Computed values

W2TeCrO12 in Pm, monoclinic; GGA-PBE; mean distance from W to its 5 nearest neighbours: 1.886 Å; mean distance from Te to its 5 nearest neighbours: 1.921 Å